TiAu4Al3 (#123) was studied in PET-OMat-S (machine-learned potential), where its Hill-averaged shear modulus GH equals 23.26 GPa, its Young's modulus (Voigt–Reuss–Hill average) equals 65.61 GPa, its elastic constant C11 equals 160.6 GPa, its elastic constant C12 equals 90.27 GPa, its elastic constant C13 equals 115.2 GPa and its elastic constant C33 equals 138.7 GPa.

Within r2SCAN+D3(BJ), ScGaAl2O6 (R3m) is found to have a mh* (harmonic average over directions) of 0.967 m₀.

Within PET-OMat-S (machine-learned potential), AgCuCdSiSe4 (#82) (remark: without LO-TO splitting) is found to have a highest-frequency Γ mode without LO–TO splitting of 383 cm-1.

Within TASK, MgCd2ZnSe4 (#6) is found to have a mh* (harmonic average over directions) of 0.497 m₀.

Within r2SCAN, Mg2Hf2AsP3 (#6) (at 6 GPa) is found to have a calculated band gap of 0.0 eV.

Within r2SCAN, Cu4As (#87) is found to have a lowest optical phonon frequency at Γ (imaginary shown as negative) of 110.2 cm-1.

Na2LaYTe4 (#10) was studied in PBEsol, where its ΔHf equals -1.3 eV/atom.

BaSrRu4P4 (#65) was studied in AM05, where its electronic DOS in a window of about ±0.4 eV centered on the Fermi energy equals 0.360 states/eV per atom.

Within PET-MAD-S 1.6 (machine-learned potential), SrNiCl6 (R-3m) is found to have an elastic constant C44 of 25.77 GPa, a Poisson's ratio from the Hill-averaged bulk and shear moduli of 0.290, a longitudinal wave speed cL in a polycrystal of 3.239 km s⁻¹, a transverse elastic wave velocity in the polycrystal of 1.761 km s⁻¹ and a θD from the mean sound velocity of 202.2 K.

Within SCAN+rVV10, AgAlS2 (#156) (+1% biaxial strain in the (10-10) plane, other dimensions held) is found to have a calculated min. direct gap of 2.272 eV. Experimentally, unstrained AgAlS2 (chalcopyrite, I-42d) has a band gap of 3.13 eV.

Within PBEsol, MnPd5P (#123) (on the lattice of MnNi5P) is found to have an average nearest-neighbor distance of 2.290 Å and an average first-shell bond length around the Pd site of 2.390 Å.

Ba2Ca2SbTe2Cl (#139) was studied in LDA (remark: doubtful: it includes the strain energy of another functional's geometry), where its ΔH_mix relative to Ba4SbTe2Cl (I4/mmm) and Ca4SbTe2Cl (I4/mmm) equals 56.88 meV/atom.